Compound & Symmetry & measured & Theory & Result \\
\hline
Hf$_4$N$_5$ & I4/m, #87 & - & DFT-r2SCAN & minimum plasma frequency over polarization directions 3.58 eV; α$_{sol}$ (flat surface) 62 %; negative of the ratio of the real to the imaginary part of the permittivity at 633 nm 0.00; spectral reflectance at 633 nm 14 %; T$_{vis}$ (daylight, 10 nm thick film) 78 % \\
KBH$_4$ & P3m1, #156 & KBH4 (Fm-3m): density = 1.17 g/cm³ & DFT-r2SCAN & ρ$_{calc}$ 1.26 g/cm3; decomposition energy (negative if stable) 27 meV per atom; cohesive energy 3.16 eV/atom \\
NaBaCu2As2 & P-3m1 & - & r²SCAN+rVV10 & formation energy per atom -0.60 eV/atom \\
antiperovskite Tb$_3$InN & - & - & DFT-r2SCAN & ρ$_{calc}$ 8.96 g/cm3; decomposition energy (negative if stable) -110 meV per atom; density of states at the Fermi level 0.36 per eV per atom \\
ScRh3HgIn & P3m1 & - & DFT-r2SCAN & net magnetization 0.00 μ_B/atom \\
Ca$_2$Pd$_2$Cd & Immm, #71 & - & DFT-PBE & atomic volume 23.2 Å^3/atom \\
HfOBr2 & Immm & - & DFT-r2SCAN & ρ$_{calc}$ 5.71 g/cm3; decomposition energy (negative if stable) 160 meV per atom; cohesive energy 5.23 eV/atom \\
TaO2(ClO2) & Pc & - & DFT-r2SCAN & electronic dielectric constant 4.15 \\